DFT results

formula & space group & case & functional & result \\
\hline
Al3NiCu2 & P4mm & - & r2SCAN & density of states N(E) averaged over approximately E$_F$ ± 0.2 eV 0.172 states/eV per atom \\
WTe$_3$ & Cmcm, orthorhombic & +1.8% shear deformation between [001] and [100] & r2SCAN & density of states N(E) averaged over approximately E$_F$ ± 0.2 eV 0.365 states/eV per atom \\
TaCoNi$_2$ & Amm2, orthorhombic & (001) plane strained biaxially by +3% & EAM (force field) & mean atomic volume 12 Å³/atom \\
Sc4TiCd5 & P4/mmm & - & rev-vdW-DF2 & total magnetic moment per atom 0.1 μ_B/atom \\